- the reaction CH3CH2CH2CH3* → CH3CH2CH2CH2* + H* on Ru/Si-terminated CsCl-type RuSi(110): harmonic transition-state theory on r2SCAN+rVV10//rev-vdW-DF2 (remark: the same calculation in rev-vdW-DF2 missed its lab check on barriers) log10 of the forward rate constant in s⁻¹ (200 °C) 1.6, log10 of the forward rate constant in s⁻¹ (300 °C) 3.4, log10 of the forward rate constant in s⁻¹ (400 °C) 4.7, log10 of the backward rate constant in s⁻¹ (300 °C, per site at unit coverages) 8.0, log10 of the reaction probability per collision from the gas (300 °C) -7.8
- the reaction CHCHCHCHC* + O* → CCHCHCHC* + OH* on Ru(10-11): harmonic transition-state theory on r2SCAN+rVV10//rev-vdW-DF2 (remark: the same calculation in rev-vdW-DF2 missed its lab check on barriers) log10 of the forward rate constant in s⁻¹ (200 °C, per site at unit coverages) -1.0, log10 of the forward rate constant in s⁻¹ (300 °C, per site at unit coverages) 1.5, log10 of the forward rate constant in s⁻¹ (400 °C, per site at unit coverages) 3.2, log10 of the backward rate constant in s⁻¹ (300 °C, per site at unit coverages) 3.4